crystal; symmetry; case; functional; remark; result
BiSb7Te12; C2/m; self-localized electron; r2SCAN+rVV10; no self-trapped carrier was found; trapping energy E_trap 0.00 eV
SrAu2O4; I41/a; self-localized electron; r²SCAN; -; "trapping energy E_trap 0.14 eV; trap level below the conduction band edge 0.69 eV; lattice deformation energy 0.55 eV; hopping energy barrier E_hop 0.09 eV"
tungsten sulfoselenide (WSeS); P-6m2; self-localized electron; r2SCAN+rVV10; no self-trapped carrier was found; trapping energy E_trap 0.00 eV
MgMoO4·H2O; P-1; self-localized electron; r²SCAN; -; "trapping energy E_trap 1.00 eV; trap level below the conduction band edge 2.17 eV; lattice deformation energy 1.17 eV; hopping energy barrier E_hop 0.39 eV"
luzonite-type In0.25Ga0.75As; -; self-localized electron; r2SCAN+rVV10; no self-trapped carrier was found; trapping energy E_trap 0.00 eV
LaSb3O9; Cmcm; self-localized electron; r²SCAN; no self-trapped carrier was found; trapping energy E_trap 0.00 eV
Cu2ZnSiTe3S; Cm; self-localized electron; r²SCAN; no self-trapped carrier was found; trapping energy E_trap 0.00 eV
Ba3(BO3)P; P63/mmc; self-trapped electron; r²SCAN; no self-trapped carrier was found; trapping energy E_trap 0.00 eV
Cu2WO4; P-1; self-localized electron; r²SCAN; -; "trapping energy E_trap 0.13 eV; trap level below the conduction band edge 0.41 eV; lattice deformation energy 0.28 eV; hopping energy barrier E_hop 0.09 eV"
CuAl3As2Se2; P-4m2; self-localized electron; r²SCAN; no self-trapped carrier was found; trapping energy E_trap 0.00 eV
orthorhombic silver sulfate; -; small hole polaron; r²SCAN; -; "trapping energy E_trap 0.59 eV; Et − Ev 1.77 eV; lattice deformation energy 1.18 eV; hopping energy barrier E_hop 0.25 eV"
potassium hexabromoselenate (K2SeBr6); P4/mnc; small hole polaron; r2SCAN+rVV10; -; "trapping energy E_trap 0.42 eV; Et − Ev 1.68 eV; lattice deformation energy 1.26 eV"